Simulation summary

Crystal; Space group; Case; Theory; Remark; Result
HfMoN₂; P-3m1; -; MACE-MPA-0 (machine-learned potential); -; atomic volume 11.3 Å³ per atom
MnCu₃; Cmmm; +1.5% uniaxial strain along [010], other dimensions held; GGA-PBEsol; not the ground state; "average DOS within approximately ±0.2 eV of the Fermi level 0.472 states/eV per atom; average Fermi velocity 4.347 10⁵ m/s; spin polarization near the Fermi level -30.55 %; largest local spin magnetic moment μ_spin 3.207 μB; strain energy 1.436 meV atom⁻¹; uniaxial stress σ (positive in tension) 2.700 GPa"
PtAu; R-3m; -; GGA-PBEsol; -; "average DOS within approximately ±0.2 eV of the Fermi level 0.582 states/eV per atom; average Fermi velocity 6.559 10⁵ m/s"
CoBN₂; P-3m1; at 8 GPa; LDA; -; average DOS within approximately ±0.2 eV of the Fermi level 0.328 states/eV per atom